First-principles data

1. amorphous InGaZnO4 of low density (5.53 g/cm³), H atom (neighbours In at 1.92 Å (which has 5 O), In at 1.95 Å (5 O); nearest O at 2.85 and 2.86 Å) at an O vacancy holding two H (charge +2; as one H on metal and a hydroxyl; the missing O was bonded to 2 In and 1 Zn; nearest metals In at 2.1 Å, In at 2.1 Å, Zn at 2.6 Å, Zn at 3.6 Å and Zn at 3.6 Å): r2SCAN (remark: such values missed their lab check, which had only other elements; a learned potential made the glass) ²H quadrupole coupling constant C_Q 0.058 MHz, electric field gradient asymmetry parameter 0.15